Crystal; Space group; Case; Theory; Remark; Result
BaCu2Al3; Cmcm; substitutional gold on the copper site (AuCu), substituted fraction x = 1/8; MS-PBEl; -; density of states within about 0.4 eV of the Fermi level 0.272 states/eV per atom
LaPt2B2C; I4/mmm; substitutional germanium on the carbon site (GeC), substituted fraction x = 1/5; PET-OMat-S (machine-learned potential); -; substitution energy 2.4 eV
Co2Al5; P63/mmc; substitutional manganese on the aluminum site (MnAl) (next to 6 Al and 6 Co), substituted fraction x = 1/20; LDA; -; "density of states within about 0.4 eV of the Fermi level 0.358 states/eV per atom; spin polarisation near the Fermi level 3.00 %; net spin moment of the cell 3.135 μB; largest spin moment on one atom 2.458 μB"
Ti2MoAu; Fm-3m; -; PET-OMAD-S (machine-learned potential); -; bulk modulus 174 GPa
Co2VSiGe; Cmcm; -; HSE06; -; calculated band gap 0.0 eV
CaLa2Pt2PdSn3; Amm2; -; PET-OMat-S (machine-learned potential); -; bulk modulus 83 GPa
SbP; P-1; neutral antimony on the phosphorus site (SbP), P-rich case, periodic cell with 36 atoms; r2SCAN+D3(BJ); doubtful: the cells may differ in a second way, such as a distortion that only some of them made, so their differences needn't come from the stated change; formation energy 0.2 eV
SrGe2P2; R-3m; -; r2SCAN+rVV10; -; "lattice constant a 3.878 Å; lattice constant c 25.15 Å"
HfZrBi; I4mm; neutral zirconium-site vacancy (VZr), calculated in a cell of 27 atoms; HISS; -; density of states within about 0.4 eV of the Fermi level 0.450 states/eV per atom
Cr3AgO8; P-1; -; r2SCAN+rVV10; -; "calculated widest gap near the Fermi level 0.891 eV; calculated gap between filled and empty levels 0.891 eV"
Bi4Te4SeS; P2/m; -; HSE06+D3(BJ); doubtful: it includes the strain energy of another functional's geometry; energy of mixing from Bi2Te2Se and Bi2Te2S in the R-3m structure 2.596 meV/atom
TiCo2Al; -; (100) slab, ca. 9 Å thick, in the ordered crystal's own setting, outermost Al sites occupied by Ga; MS0; doubtful: the cells may be in different spin or electronic states, so their differences needn't come from the stated change; net magnetic moment 0.3 μB/atom
KCaAs; P4/nmm; (100) surface, film thickness 5.1 Å; HSE06; -; calculated band gap 1.2 eV
Pt2Au; I4/mmm; -; BEEF-vdW; -; "density of states within about 0.2 eV of the Fermi level 1.275 states/eV per atom; mean Fermi velocity 3.469 10⁵ m/s"
B5PAs2Sb2; Imm2; neutral Sb vacancy (site 1 of 2), 50-atom cell, from the pure elements; HSE06; doubtful: it includes the strain energy of another functional's geometry; formation energy 5.3 eV
Y3Ru2Ni; P4/mmm; -; LDA; doubtful: it includes the strain energy of another functional's geometry; formation energy -0.3 eV/atom
AgCuAl2Se4; I-42m; (100) surface, 14.0 Å film; LDA; -; electron affinity 5.3 eV
Ba3LiZn2Cd3Ga6; C2; -; PET-OMAD-S (machine-learned potential); -; formation energy -0.3 eV/atom
YScCu; P4/nmm; (101) surface, film thickness 11.1 Å; r2SCAN; -; surface energy 1.3 J/m2
Ta5W2; R-3m; neutral tungsten on the tantalum site (WTa) (next to 7 Ta and 1 W), calculated in a cell of 28 atoms; r2SCAN+SOC; -; density of states within about 0.4 eV of the Fermi level 0.879 states/eV per atom
Pd3AuP8; R-3; neutral O interstitial, 24-atom cell; r2SCAN+D3(BJ); -; density of states within about 0.4 eV of the Fermi level 0.305 states/eV per atom
Ba2Zn2PAsO; Cm; Cu substituting for Zn (site 2 of 2), 1 in 8; LDA; doubtful: it includes the strain energy of another functional's geometry; substitution energy 0.8 eV
Ga4Al2AsSb5; C2; (100) surface, film thickness 6.4 Å; HSE12s; -; electron affinity 4.6 eV
antifluorite Mg2Ge; -; neutral magnesium on the germanium site (MgGe), Ge-rich case, periodic cell with 24 atoms; PBEsol; -; formation energy 3.0 eV
Sc6RuP2; P-62m; (10-10) surface, film thickness 6.2 Å; HSEsol+SOC; -; density of states within about 0.2 eV of the Fermi level 0.757 states/eV per atom
HfTiN2; I41/amd; -; PET-OMat-S (machine-learned potential); -; "shear modulus (Hill average) 134.1 GPa; Young's modulus (Hill average) 342.7 GPa; elastic constant C11 491.4 GPa; elastic constant C12 158.6 GPa; elastic constant C13 129.1 GPa; elastic constant C33 497.0 GPa"
Co2PdNi5; R3m; (11-20) surface, film thickness 3.8 Å; r2SCAN; -; "density of states within about 0.2 eV of the Fermi level 0.926 states/eV per atom; spin polarisation near the Fermi level -67.32 %; largest spin moment on one atom 2.213 μB"
TiNb2Ru3; P-3m1; -; HSEsol; -; density of states within about 0.2 eV of the Fermi level 0.880 states/eV per atom
Sc2V2O7; C2/m; (010) surface, film thickness 4.4 Å; HSE06; -; "mean distance to the nearest neighbour 1.832 Å; distance between the film's outermost nuclei 3.073 Å; shortest distance between two atoms 1.747 Å"
Cr5Fe3; Cmmm; (010) surface, film thickness 5.9 Å; r2SCAN; doubtful; calculated band gap 0.0 eV
ordered Sc2Te0.75Se0.25; Amm2; -; r2SCAN; -; formation energy -0.9 eV/atom
Sr5N2S2; C2/m; -; PBEsol; -; "lattice constant a 13.81 Å; lattice constant b 4.875 Å; lattice constant c 7.973 Å; density 4.013 g/cm³; mean distance to the nearest neighbour 2.623 Å; β of the conventional cell 125.2 °"